Simulation summary

Compound  Space group  Case  Method  Result
CsCoBr3  P63/mmc  -  MACE-MPA-0 (machine-learned potential)  second-order elastic constant C<sub>44</sub> 3.06 GPa; Poisson's ratio from the Hill-averaged bulk and shear moduli 0.286; isotropic aggregate V<sub>P</sub> 2.081 km s⁻¹; v<sub>t</sub> (polycrystal) 1.139 km s⁻¹; Θ<sub>D</sub> (elastic) 116.5 K
strontium rhodium cadmium nitride Sr<sub>2</sub>RhCdN  P4/mmm, #123  same cell size and shape as Sr<sub>2</sub>RhZnN  r²SCAN  second-order elastic constant C<sub>33</sub> 284.7 GPa; second-order elastic constant C<sub>44</sub> 34.70 GPa; Poisson's ratio from the Hill-averaged bulk and shear moduli 0.288; isotropic aggregate V<sub>P</sub> 4.568 km s⁻¹; v<sub>t</sub> (polycrystal) 2.492 km s⁻¹; Θ<sub>D</sub> (elastic) 295.0 K